Simulation summary

With optB86b-vdW on r²SCAN geometries, we obtain for Irᵢ migration in orthorhombic molybdenum hemicarbide in Pbcn (a < c < b) (remark: not checked against measurements; a lower, disordered structure isn't counted) an Em along [001] of 0.72 eV, a 3D migration barrier of 1.59 eV and a transition-state solution energy of Ir, highest saddle, vs. elemental bulk Ir of 6.19 eV.

With transition-state theory on rev-vdW-DF2//r²SCAN+rVV10, we obtain for the etch step *Ga + *AsH2 + HF(g) → *Ga-F + AsH3(g) (HF turning AsH2 into AsH3; once the site has reacted with 2 HF) on clean GaAs(110) surface (1.35 nm² supercell) (remark: not checked against measurements; the products lie above the transition state) a log10(r/s⁻¹) for barrier crossing per vacant site from the gas at 1 Torr and 250 °C of 4.8 and a log10(r/s⁻¹) for barrier crossing per vacant site from the gas at 1 Torr and 600 °C of 3.9.

Calculations on Zr(NEtMe)4 adsorbed on bare In0.5Ga0.5As(110) (coverage 0.51 per nm², intact) with ωB97M-V//r²SCAN+rVV10 (remark: the same calculation in r2SCAN+rVV10 missed its lab check; the alloy is an ordered stand-in) yield an adsorption energy, defined as E(adsorbate/surface) − E(surface) − E(free adsorbate) of -2.24 eV.

With HSE06-D3(BJ)//r²SCAN+rVV10, we obtain for the etch step *PH2 + *PH → *P + PH3(g) (PH3 forming from PH2 and a neighbouring PH; once the site has reacted with 3 HBr) on clean InP(110) (surface unit cell of 1.47 nm²) (remark: not checked against measurements; the initial surface may have a lower form; the reference surface relaxed to a lower form) a ΔE to the adsorbed final state, prior to desorption of 0.67 eV.

Calculations on the Y–Cu complex (Y_{Hf}–Cuᵢ) in m-hafnium dioxide (charge +1, spin 1/2, about C1 symmetry, nucleus: Cu with 4 O at 1.90 to 1.92 Å and 2 Hf at 2.55 Å, part of the defect and with the most spin) with HSE06 hybrid DFT (remark: transition-metal guests' couplings missed their lab check; the orbital term is left out, and may be large) yield a dipolar ⁶³Cu hyperfine coupling A_dip (A∥ = A_iso + 2A_dip) of -256 MHz.

With rev-vdW-DF2, we obtain for the elementary step *SiH₂Br₂ → *SiH₂Br + *Br on the Si/Ti-terminated (131) facet of TiSi₂ (C54 structure, a < b < c) (remark: this method missed its lab check; an adsorbate has partly split; it probably has a faster way to split) an activation barrier relative to the adsorbed reactant of 0.09 eV.

With HSE06 hybrid DFT, we obtain for La on Si's site with added H near the interface of nitrided SiO2 on the polar faces of 4H-SiC (2.9 Å into 4H-SiC from interface 1, Si face (0001) of 4H-SiC against nitrided SiO₂) (remark: one site in one model; this method missed its lab check) an isotropic C-13 hyperfine coupling of the atom with the most spin at charge state +1 of 42.3 MHz.

Calculations on the AlH(CH₃)₂* → AlH(CH₃)* + CH₃* step on Al-terminated RuAl(100) already holding 1.9 PF₃* per nm² (1.07 nm² surface supercell) with optB88-vdW//rev-vdW-DF2 (remark: the same calculation in rev-vdW-DF2 missed its lab check on clean surfaces' barriers) yield a reverse activation energy relative to the separately adsorbed products of 0.36 eV, a transition-state level on the energy profile, with the gas-phase reactant as zero of -1.39 eV and a change in apparent activation energy relative to the clean surface, both measured from the gas phase of -0.07 eV.